Calculated properties

VBaOF₄ in Fdd2, (100) slab, terminated by OF (out of OF₃), with 2 F (out of OF₃) and Ba₂V₂F₂ beneath, from the bulk band edges by r2SCAN+U -> electron affinity χ 3.93 eV
Ti3C2N in Immm, neutral Ti vacancy, site 4i at 0 0 0.33, Ti-rich by r2SCAN meta-GGA -> formation energy before geometry optimization 7.36 eV, ΔM_tot 0.0 μ_B
FeRh₂Sb in I4/mmm, (101) slab, terminated by half a plane of Sb, with Rh beneath by r2SCAN meta-GGA -> surface energy γ 1.47 J/m^2
SnAg₂TeS₂ in Cmc2₁, (100) slab, Ag-terminated, with S beneath by r2SCAN+rVV10 -> vertical relaxation of surface silver (negative towards the centre of the slab) -0.48 angstrom
B2 RuV, (110) slab, RuV-terminated, with RuV beneath by r2SCAN meta-GGA -> vertical relaxation of surface vanadium (negative towards the centre of the slab) 0.05 angstrom, vertical relaxation of surface ruthenium (negative towards the centre of the slab) -0.13 angstrom
Al₈C₃N₄ in R-3m, dilute Si solute by r2SCAN meta-GGA (remark: it replaces Al) -> enthalpy of dissolution per solute atom at saturation -1.38 eV, ΔV -4.6 Å³ per solute atom
MgSeO₄ in Pnma, Mg-site Li (Li(Mg)), in equilibrium with the phases into which the crystal would decompose by r2SCAN with HSE06 band edges -> formation energy for E_F in the middle of the band gap 0.55 eV
AgIn5S8 in F-43m by r2SCAN with HSE06 band edges -> p-type pinning energy E_pin(p) − E_VBM 0.84 eV, n-type doping limit (E_CBM − E_F) -0.70 eV
WLuO₄Cl in P-1, (001) slab, O-terminated, with W beneath, from the bulk band edges by r2SCAN meta-GGA -> IP 8.58 eV
GaAl3N4 in Cm by r2SCAN meta-GGA -> mean atomic volume 10.7 Å3/atom
luzonite-type In3GaAs4 in P-43m, (210) surface, ending in half a plane of InGa over As, from the bulk band edges by r2SCAN+rVV10 -> IP 4.89 eV
ScYO₃ in P6₃cm, H in an interstitial position (Hᵢ), in the growth that favours it most by r2SCAN with HSE06 band edges (remark: further charges may be stable) -> charge-state +1 formation energy (E_F at the VB maximum) -1.71 eV, charge-state -1 formation energy (E_F at the VB maximum) 4.45 eV
4H-SiC, pair made of F in an interstitial position and O in an interstitial position (Fᵢ–Oᵢ) by HSE06 hybrid DFT (remark: shallow levels aren't counted) -> upper limit of the stable charge-state range 1 e, minimum stable charge -1 e
ZnSn0.125Ge0.875As2 in I-42d, random alloy by r2SCAN+rVV10 -> mixing enthalpy 3.6 meV/atom, mixing enthalpy interaction parameter 0.133 eV per shared site, calculated density 5.39 g/cc, volume expansion relative to Vegard's rule 0.1 %
CuSrSbOSe₂ in P2₁/m, (100) slab, Se-terminated, with Sb beneath by r2SCAN meta-GGA -> filled surface-state position with respect to the VB maximum 0.44 eV, direction-averaged surface stress (tensile positive) -0.1 N/m
Pd₂SrSb₂ in P4/nmm, (001) slab, Sr-terminated, with Sb beneath by r2SCAN meta-GGA -> work function φ 1.98 eV